Computed values

crystal  symmetry  system  theory  remark  result
FePtNi6  Pmm2, #25  (001) biaxial strain, ε = +1.5%  PBEsol  -  maximum distance from Fe to its first-shell neighbors 2.555 Å; strain component in the direction normal to (001) -1.341 %
Fe5Co4Ni  Cmmm, #65  (001) biaxial strain, ε = +1.6%  PBEsol  -  maximum distance from Fe to its first-shell neighbors 2.442 Å; strain component in the direction normal to (001) -2.436 %
Fe3CoPt3Ni5  Pmm2  +2% biaxial strain in the (001) plane  PBEsol  -  maximum distance from Fe to its first-shell neighbors 2.605 Å; strain component in the direction normal to (001) -2.204 %
FeNiB2  Amm2  -  PBEsol  -  maximum distance from Fe to its first-shell neighbors 2.128 Å
ZrMo3Fe3Si6  Cmm2, #35  under an applied pressure of 5 GPa  PBE  not the ground state  maximum distance from Fe to its first-shell neighbors 2.684 Å; relative volume change -2.661 %
FePtGe2  P21, #4  (001) biaxial strain, ε = +1.2%  PBE  -  maximum distance from Fe to its first-shell neighbors 2.739 Å; strain component in the direction normal to (001) -1.839 %
MoFeNi2  Pmmm, #47  (001) biaxial strain, ε = +1%  PBEsol  -  maximum distance from Fe to its first-shell neighbors 2.568 Å; strain component in the direction normal to (001) -0.643 %
La4FeCuO8  Cmmm, #65  (010) biaxial strain, ε = +0.8%  PBEsol  -  maximum distance from Fe to its first-shell neighbors 1.890 Å; strain component in the direction normal to (010) -0.576 %
NiFe  Cm, #8  (001) biaxial strain, ε = -1%  PBE  -  maximum distance from Fe to its first-shell neighbors 2.565 Å; strain component in the direction normal to (001) 1.121 %
MnFePdNi5  Amm2, #38  -  PBE  -  maximum distance from Fe to its first-shell neighbors 2.664 Å
FeNi2  Cmmm, #65  (100) biaxial strain, ε = -1.5%  PBE  -  maximum distance from Fe to its first-shell neighbors 2.529 Å; strain component in the direction normal to (100) 1.758 %
Fe2CoNiB4  Pm, #6  (001) biaxial strain, ε = -1%  PBE  -  maximum distance from Fe to its first-shell neighbors 2.138 Å; strain component in the direction normal to (001) 1.274 %